compound, space group, method, result, experiment
Zn2RbSb2, "I4/mmm, #139", r²SCAN+rVV10, volumetric mass density 5.42 g/cm3; decomposition energy ΔEd (compound minus competing phases) -8 meV atom⁻¹; atomisation energy per atom 2.29 eV atom⁻¹; DOS(EF) 0.20 per eV per atom, -
Pb4MgCs2, "Imm2, #44", DFT-PBE, volumetric mass density 5.00 g/cm3; decomposition energy ΔEd (compound minus competing phases) 55 meV atom⁻¹; atomisation energy per atom 2.24 eV atom⁻¹, -
Li3K4As7Te7O42, "P3, #143", DFT (r2SCAN), volumetric mass density 4.17 g/cm3; decomposition energy ΔEd (compound minus competing phases) 22 meV atom⁻¹; atomisation energy per atom 3.97 eV atom⁻¹, -
CrAlLa2O6, "R-3, #148", r²SCAN+U, volumetric mass density 6.62 g/cm3; decomposition energy ΔEd (compound minus competing phases) 4 meV atom⁻¹, -
CdPd2La2, "P4/mbm, #127", DFT-PBE, volumetric mass density 7.97 g/cm3; decomposition energy ΔEd (compound minus competing phases) -23 meV atom⁻¹; atomisation energy per atom 4.09 eV atom⁻¹; DOS(EF) 0.68 per eV per atom, -
SmLi2, "P6_3/mmc, #194", DFT (r2SCAN), volumetric mass density 3.66 g/cm3; DOS(EF) 0.597 per eV per atom, -
MgYS2F, "P4/nmm, #129", DFT (r2SCAN), volumetric mass density 3.84 g/cm3; decomposition energy ΔEd (compound minus competing phases) 41 meV atom⁻¹; atomisation energy per atom 5.17 eV atom⁻¹, -
H3OCl3, "Cm, #8", r²SCAN+D4, volumetric mass density 1.80 g/cm3; decomposition energy ΔEd (compound minus competing phases) 31 meV atom⁻¹, -
Li2BeCl4, Ama2, DFT-PBE, volumetric mass density 1.81 g/cm3; decomposition energy ΔEd (compound minus competing phases) 35 meV atom⁻¹; atomisation energy per atom 3.48 eV atom⁻¹, -
Cr3TlS5, "C2/m, #12", DFT (r2SCAN), volumetric mass density 4.99 g/cm3; decomposition energy ΔEd (compound minus competing phases) -12 meV atom⁻¹; atomisation energy per atom 4.02 eV atom⁻¹, -
trirutile FeCoLiF6, -, r²SCAN+U, volumetric mass density 3.94 g/cm3; decomposition energy ΔEd (compound minus competing phases) -13 meV atom⁻¹, -
Bi3Tm2Tl5Te10, "P2/m, #10", r²SCAN+rVV10, volumetric mass density 7.95 g/cm3, -
SrMnAs2, Pnma, DFT (r2SCAN), volumetric mass density 5.18 g/cm3; decomposition energy ΔEd (compound minus competing phases) -11 meV atom⁻¹; atomisation energy per atom 3.63 eV atom⁻¹; DOS(EF) 0.07 per eV per atom, -
Li4Mn5O10, C2/m, r²SCAN+U, volumetric mass density 4.29 g/cm3; decomposition energy ΔEd (compound minus competing phases) 74 meV atom⁻¹; DOS(EF) 0.16 per eV per atom, -
MnReK2H6, "Fm-3m, #225", DFT (r2SCAN), volumetric mass density 4.64 g/cm3; decomposition energy ΔEd (compound minus competing phases) 330 meV atom⁻¹; atomisation energy per atom 2.60 eV atom⁻¹, -
BiMnO3, R3c, DFT (r2SCAN), volumetric mass density 8.44 g/cm3; atomisation energy per atom 4.48 eV atom⁻¹; DOS(EF) 0.13 per eV per atom, BiMnO3 (perovskite): density = 8.43 g/cm³ (from unit-cell volume)
RbPaSe3, Pnma, DFT (r2SCAN), volumetric mass density 5.60 g/cm3; atomisation energy per atom 4.56 eV atom⁻¹, -
BeLuLiAs2, "P3m1, #156", DFT (r2SCAN), volumetric mass density 6.33 g/cm3; decomposition energy ΔEd (compound minus competing phases) 85 meV atom⁻¹; atomisation energy per atom 4.03 eV atom⁻¹, -
Be2Co4NbSi2, "P4/nmm, #129", DFT (r2SCAN), volumetric mass density 7.07 g/cm3; decomposition energy ΔEd (compound minus competing phases) 28 meV atom⁻¹; atomisation energy per atom 5.19 eV atom⁻¹; DOS(EF) 0.32 per eV per atom, -
Rb2PtI4Cl2, I4/mmm, r²SCAN+rVV10, volumetric mass density 4.97 g/cm3; decomposition energy ΔEd (compound minus competing phases) 23 meV atom⁻¹; atomisation energy per atom 2.90 eV atom⁻¹, -
Pb3TlSrCs3, "P2_1/m, #11", DFT (r2SCAN), volumetric mass density 5.68 g/cm3; decomposition energy ΔEd (compound minus competing phases) 43 meV atom⁻¹; atomisation energy per atom 2.19 eV atom⁻¹, -
MnRh2Ge, "I4/mmm, #139", DFT-PBE, volumetric mass density 9.94 g/cm3; decomposition energy ΔEd (compound minus competing phases) -34 meV atom⁻¹; atomisation energy per atom 5.20 eV atom⁻¹; DOS(EF) 0.25 per eV per atom, -
boron oxyfluoride (BOF), "P6_3/m, #176", r²SCAN+rVV10, volumetric mass density 2.90 g/cm3; decomposition energy ΔEd (compound minus competing phases) 24 meV atom⁻¹; atomisation energy per atom 6.10 eV atom⁻¹, -
LiOH·H2O, Cmc21, optB86b-vdW, volumetric mass density 1.52 g/cm3; decomposition energy ΔEd (compound minus competing phases) 25 meV atom⁻¹, LiOH(H2O) (C2/m): density = 1.51 g/cm³ (293 K)
Ta4B2O13, "P-1, #2", DFT-PBE, volumetric mass density 5.66 g/cm3; decomposition energy ΔEd (compound minus competing phases) 44 meV atom⁻¹; atomisation energy per atom 7.20 eV atom⁻¹, -
CoGd2BaO5, "Immm, #71", r²SCAN+U, volumetric mass density 7.64 g/cm3, -
beryllium silicon nitride (BeSiN2), "Pmc2_1, #26", DFT (r2SCAN), volumetric mass density 3.26 g/cm3; decomposition energy ΔEd (compound minus competing phases) -139 meV atom⁻¹; atomisation energy per atom 5.91 eV atom⁻¹, "BeSiN2 (wurtzite, P63mc): density = 3.24 g/cm³ (X-ray density)"
NiYAs, "P4/nmm, #129", DFT-PBE, volumetric mass density 6.83 g/cm3; atomisation energy per atom 4.94 eV atom⁻¹; DOS(EF) 0.38 per eV per atom, -
arsenic trioxide (As2O3), "F-43m, #216", r²SCAN+D4, volumetric mass density 5.67 g/cm3; decomposition energy ΔEd (compound minus competing phases) 535 meV atom⁻¹; DOS(EF) 0.17 per eV per atom, As2O3 (phase not stated): density = 3870 kg/m³
CrLiF4, "P3, #143", DFT (r2SCAN), volumetric mass density 3.58 g/cm3; decomposition energy ΔEd (compound minus competing phases) 45 meV atom⁻¹; atomisation energy per atom 4.53 eV atom⁻¹, -
Cr2Pu2S5, P21/m, DFT (r2SCAN), volumetric mass density 6.40 g/cm3; decomposition energy ΔEd (compound minus competing phases) 140 meV atom⁻¹; atomisation energy per atom 4.61 eV atom⁻¹; DOS(EF) 0.42 per eV per atom, -
Fe3TaB2, "P6/mmm, #191", DFT (r2SCAN), volumetric mass density 10.03 g/cm3; decomposition energy ΔEd (compound minus competing phases) 245 meV atom⁻¹; atomisation energy per atom 5.89 eV atom⁻¹; DOS(EF) 0.45 per eV per atom, -